We ran RPBE//rev-vdW-DF2 on the Mo(NH2)(HI)I adsorbate on the mixed molybdenum/nitrogen termination of beta-Mo2N(001) (remark: the same calculation in rev-vdW-DF2 missed its lab check; some starts fell apart, so it may be short-lived) and found that its ΔE_f [Mo(s), HI(g), NH3(g), H2(g) reference] is -1.47 eV.
We ran r²SCAN+rVV10//rev-vdW-DF2 on atomic O on CO-precovered Rh(111) (5.7 CO/nm²) (slab cell with a surface area of 1.57 nm²) (remark: the same calculation in rev-vdW-DF2 missed its lab check on clean surfaces; the slab's lower magnetic state isn't used) and found that its ΔE_form (ref. H2O(g) and H2(g)) is 0.39 eV.
When c-C(CH2CH3)(O)CCCHCHCH/Mo(321) is calculated with RPBE//rev-vdW-DF2 (remark: the same calculation in rev-vdW-DF2 missed its lab check), the ΔE_form with CH4, H2O and H2 gases as the energy reference is 8.38 eV.
When low-density amorphous InGaZnO4 (5.24 g/cm³) containing one interstitial N2 molecule (averaged over sites adjacent to voids, E_F at the CBM, relative to N2 gas) is calculated with DD-PBE0 (remark: a learned potential made the glass; not checked against measurements; without dispersion), the formation energy of the defect in the 0 charge state is 0.11 eV.
We ran HSE06 (relaxed in HSE06) on interstitial O in amorphous In-Ga-Zn oxide (In:Ga:Zn = 1:3:6) (at a site where it rests at charge 0 as a peroxide ion, with O bonded to Ga at 1.88 Å, Zn at 2.04 Å, and O bonded to Ga at 1.99 Å, Zn at 2.00 Å, Fermi level at the conduction band minimum, against ½O2) (remark: a learned potential made the glass; not checked against measurements, and a related check on crystals missed; one site in one model; a lower form of another sort isn't counted) and found that its formation energy of the defect in the -1 charge state is 0.63 eV.
When the SiHC(CH3)(NCH3)2 adsorbate on Co(0001) is calculated with rev-vdW-DF2 (remark: this method missed its lab check; some starts fell apart, so it may be short-lived), the formation energy with CH4(g), NH3(g), SiH4(g) and H2(g) as reference species is 3.77 eV.
When CoCp(CO) adsorbed on Si-terminated CoSi2(111) is calculated with optB88-vdW//rev-vdW-DF2 (remark: the same calculation in rev-vdW-DF2 missed its lab check), the ΔE_f [Co(s), CH4(g), H2O(g), H2(g) reference] is 6.20 eV.
We ran r²SCAN+rVV10//rev-vdW-DF2 on atomic C adsorbed on Ru(0001) (remark: the same calculation in rev-vdW-DF2 missed its lab check) and found that its ΔE_form (ref. CH4(g) and H2(g)) is 1.13 eV.
When substitutional N on the O site in amorphous In-Zn-O (In:Zn = 1:2) (fourfold oxygen site, In–O bonds of 2.11, 2.13, 2.26 and 2.32 Å before substitution, ε_F at the CBM, ½N2 and ½O2 as references) is calculated with HISS (remark: a learned potential made the glass; not checked against measurements, and a related check on crystals missed; one site in one model), the formation energy of the defect in the -1 charge state is 3.55 eV.
When hydrogen interstitial close to the amorphous HfO2/amorphous InGaZn4O7 interface (0.7 Å from interface 2 on the amorphous HfO2 side, bonded to 1 O when charged +1 and to 1 In + 1 Zn when charged -1, E_F at the valence-band top of amorphous InGaZn4O7, relative to molecular H2) is calculated with HSE06 (remark: one site in one model; not checked against measurements), the formation energy, charge state +1 is -3.65 eV.
When amorphous Ga2O3 with one O atom replaced by F (O site, d(Ga–O) = 1.85, 1.85, 1.96 Å in the defect-free cell, E_F = E_CBM, chemical potentials from ½F2 and ½O2) is calculated with r²SCAN (remark: a learned potential made the glass; not checked against measurements; one site in one model; the ion has left its site, so it's more like an interstitial near a neutral vacancy), the formation energy of the defect in the -1 charge state is -0.25 eV.
When Ir(CCHCHCHCH)(C2H4)2 (with cyclic CCHCHCHCH) adsorbed on the Ir(211) slab is calculated with RPBE//rev-vdW-DF2 (remark: the same calculation in rev-vdW-DF2 missed its lab check), the energy of formation from Ir(s), CH4(g) and H2(g) is 9.31 eV.